Simulation summary

Within MACE-MPA-0 (machine-learned potential), NaBiPb2O6 (space group C2/m) (remark: without LO-TO splitting) is found to have an ω<sub>max</sub>(Γ) of 493 1/cm.